Calculated properties

With r2SCAN, we obtain for Sc<sub>6</sub>Cu<sub>2</sub>Ag (space group Immm) an avg. Bader charge (Sc) of 1.11 e, an avg. Bader charge (Cu) of -2.01 e and an avg. Bader charge (Ag) of -2.65 e.
With r2SCAN+U, we obtain for Li7Fe5O12 (space group C2) an avg. Bader charge (Li) of 0.90 e, an avg. Bader charge (Fe) of 1.91 e and an avg. Bader charge (O) of -1.32 e.
Calculations on MoGeAs (space group C2/m) with r2SCAN yield an avg. Bader charge (Mo) of 0.57 e, an avg. Bader charge (Ge) of -0.27 e and an avg. Bader charge (As) of -0.30 e.
Calculations on Y<sub>6</sub>SnP<sub>3</sub>S<sub>2</sub> (space group C2/m) with r2SCAN yield an avg. Bader charge (Y) of 1.80 e, an avg. Bader charge (Sn) of -1.77 e, an avg. Bader charge (P) of -1.97 e and an avg. Bader charge (S) of -1.55 e.
With r2SCAN+rVV10, we obtain for PdSn<sub>4</sub>As<sub>2</sub> (space group C2/m) an avg. Bader charge (Pd) of -0.75 e, an avg. Bader charge (Sn) of 0.57 e and an avg. Bader charge (As) of -0.77 e.
With r2SCAN, we obtain for TiV2Al3 (space group Cmmm) an avg. Bader charge (Ti) of 0.88 e, an avg. Bader charge (V) of 0.17 e and an avg. Bader charge (Al) of -0.41 e.
With r2SCAN, we obtain for LaAu<sub>2</sub>InGa (space group P4/nmm) an avg. Bader charge (La) of 1.62 e, an avg. Bader charge (Au) of -1.13 e, an avg. Bader charge (In) of 0.34 e and an avg. Bader charge (Ga) of 0.30 e.
With r2SCAN+U+rVV10, we obtain for MnSeO<sub>4</sub>·5H<sub>2</sub>O (space group P-1) an avg. Bader charge (Mn) of 1.63 e, an avg. Bader charge (H) of 0.64 e, an avg. Bader charge (Se) of 2.97 e and an avg. Bader charge (O) of -1.22 e.